Simulation summary

HSE06 gives Cu8Sn in I4/mmm (remark: doubtful: it includes the strain energy of another functional's geometry) an E_form of 0.00 eV per atom.

mBEEF gives Sc5Pt4Zn in P4/mmm (remark: doubtful: it includes the strain energy of another functional's geometry) an E_form of -1.17 eV per atom.

PET-MAD-S 1.6 (machine-learned potential) predicts that Ag2Ga2TeSe3 in Fmm2 has an E_form of -0.46 eV per atom.

SOGGA gives Rh4Co4Hg4AlGa3 in P-43m (remark: doubtful: it includes the strain energy of another functional's geometry) an E_form of -0.06 eV per atom.

LDA gives LiCd2GaS4 in I-42m (remark: doubtful: it includes the strain energy of another functional's geometry) an E_form of -0.89 eV per atom.

r2SCAN gives PbTe3 in P4/nmm an E_form of -0.15 eV per atom.

HSE06 predicts that BaSeAs2O8 in C2/m has an E_form of -1.40 eV per atom.

PBEsol predicts that Co3Ag2Cu3 in P3m1 has an E_form of 0.20 eV per atom.

r2SCAN predicts that TaNb2Mn3 in P4/mmm has an E_form of -0.04 eV per atom.

r2SCAN predicts that PdF4 in I41md has an E_form of -1.36 eV per atom.

HSE06 gives SrMgAuAg in R3m (remark: doubtful: it includes the strain energy of another functional's geometry) an E_form of -0.45 eV per atom.

vdW-DF-cx gives LuNbO4 in C2/m (remark: doubtful: it includes the strain energy of another functional's geometry) an E_form of -3.24 eV per atom.

LDA gives Ti2Al5 in C2/m (remark: doubtful: it includes the strain energy of another functional's geometry) an E_form of -0.21 eV per atom.

PET-OMat-S (machine-learned potential) predicts that Ta3Pd in Cmmm has an E_form of -0.18 eV per atom.

PET-OMat-S (machine-learned potential) gives TaWMo3S10 in Cm (remark: doubtful: it includes the strain energy of another functional's geometry) an E_form of -0.89 eV per atom.

r2SCAN+D4 predicts that ordered LaSe1.5S0.5 in Imm2 (remark: doubtful: it includes the strain energy of another functional's geometry) has an E_form of -2.01 eV per atom.

r2SCAN gives CaHf3N4 in P6_3/mmc an E_form of -1.85 eV per atom.

PBEsol predicts that Rb2NbBr2I4 in C2/m has an E_form of -1.23 eV per atom.

PET-OMat-S (machine-learned potential) gives RuCo2Pt2Al5 in Amm2 an E_form of -0.76 eV per atom.

PBEsol predicts that ZrAuCu3Ni in R3m has an E_form of -0.34 eV per atom.

MACE-MPA-0 (machine-learned potential) predicts that WNi3 in P63/mmc has an E_form of -0.05 eV per atom.

r2SCAN+rVV10+SOC gives InGaS3 in P6_1 an E_form of -0.87 eV per atom.

WC predicts that CsNaCuP in P2_1/m has an E_form of -0.35 eV per atom.

MACE-MPA-0 (machine-learned potential) predicts that Sc6Zr3SO2 in C2/m has an E_form of -1.25 eV per atom.